First-principles data

vdW-DF-C09 gives HfSc₂BaO₆ [R32, no. 155] a calculated energy gap of 2.78 eV.
HSEsol predicts that sodium disilicate [P4/mmm, no. 123] (-0.5% isotropic strain within the (100) plane) has a calculated energy gap of 2.80 eV.
PBEsol gives Zn₂Mg₅O₇ [C2/m, no. 12] a calculated energy gap of 2.69 eV.
HSEsol predicts that HfSiC2 [Pm] (on the lattice of TiSiC2) has a calculated energy gap of 0.87 eV.
PBEsol gives Pd₂LaSi [R3̄m, no. 166] a calculated energy gap of 0.00 eV.
PBE gives NiCo₃Ir₂ [C2/m, no. 12] (under uniaxial strain of +2.4% in the [001] direction) a calculated energy gap of 0.00 eV.
PBEsol gives ordered FeSn₀.₂₅Ge₁.₇₅ [Amm2, no. 38] a calculated energy gap of 0.00 eV.
PBE gives Ru5Pt3Ni2 [P2/m] (on the lattice of Fe5Pt3Ni2) a calculated energy gap of 0.00 eV.
WC predicts that Pb2FeTaO6 [P4/mmm] (on the lattice of Ba2FeTaO6) has a calculated energy gap of 0.00 eV.
PBEsol gives AgMo [Cmmm, no. 65] (+2.4% (010) biaxial strain, out-of-plane dimension fixed) a calculated energy gap of 0.00 eV.
When AlAs (F-43m) is measured, the band gap is 2.17 eV (300 K, indirect). RPBE gives wurtzite aluminum arsenide [P6₃mc, no. 186] a calculated energy gap of 1.69 eV.
r2SCAN gives Sn₂CuAu [R3, no. 146] (-1% isotropic strain within the (0001) plane) a calculated energy gap of 0.00 eV.
PBE gives ScTaSbP [P-6m2] (+2.4% uniaxial strain along [1-100]) a calculated energy gap of 0.00 eV.
LAK gives W₂ZnCdO₈ [P2, no. 3] (+1.6% (100) biaxial strain, out-of-plane dimension fixed) a calculated energy gap of 3.58 eV.
PBE0@PBE predicts that a sheet of ordered Hf₀.₇₅Zr₀.₂₅Se₂ has a calculated energy gap of 2.07 eV.
vdW-DF-cx gives Al₃AuHf₂ [R3̄m, no. 166] (+1.2% isotropic strain within the (112̄0) plane) a calculated energy gap of 0.00 eV.
HSE06@PBE gives Cd4Te3Se [P-43m] (+3% biaxial strain in the (111) plane, other dimensions held) a calculated energy gap of 1.15 eV.
BLYP predicts that γ-CuTi has a calculated energy gap of 0.00 eV.
r2SCAN predicts that AuCs₂SbBr₆ [P4/mmm, no. 123] has a calculated energy gap of 0.00 eV.
PBEsol gives Zn₃Pb₂S₄Se [Imm2, no. 44] a calculated energy gap of 0.29 eV.
PBE predicts that a sheet of ordered W₀.₅Mo₀.₅O₃ has a calculated energy gap of 1.27 eV.
HSE06@PBE gives Cs3KAg2Sb2 [Pm] (+3% biaxial strain in the (001) plane) a calculated energy gap of 1.57 eV.
Measurements on unstrained HgS (hexagonal, P3121) find a band gap of 2.0 eV (300 K). LDA (VWN) gives α-mercuric sulfide (-2.25% isotropic strain within the (101̄0) plane) a calculated energy gap of 0.97 eV.
HSE03 gives AlGaPAs [Pmm2, no. 25] (+1% isotropic strain within the (001) plane) a calculated energy gap of 1.86 eV.
Measurements on CuGa2O4 (amorphous) find an optical gap of 3.59 eV (film, as-deposited by RF sputtering, not crystallized, Tauc plot). revPBE predicts that copper(II) gallate [Fd3̄m, no. 227] (remark: not the ground state) has a calculated energy gap of 0.00 eV.
In the lab, GaAs (F-43m) shows a band gap of 1.42 eV (cubic, direct). revPBE gives gallium(III) arsenide (remark: doubtful: the gap is so narrow that the bands may be crossed or inverted) a calculated energy gap of 0.07 eV.
PBEsol gives Ti5CN4 [C2/m] (-3% biaxial strain in the (001) plane) a calculated energy gap of 0.00 eV.
LAK predicts that Na2PdO6 [R-3] has a calculated energy gap of 0.57 eV.
In experiments on MgO (magnesia, Fm-3m), the band gap is 7.8 eV. PBEsol predicts that wurtzite magnesia has a calculated energy gap of 3.39 eV.
PBE predicts that Sc₃BSn [Pm3̄m, no. 221] has a calculated energy gap of 0.00 eV.
PW91 gives GeSi7 [P-43m] a calculated energy gap of 0.42 eV.
PBEsol predicts that Ag₃Li₂ [I4/mmm, no. 139] (+0.8% isotropic strain within the (001) plane) has a calculated energy gap of 0.00 eV.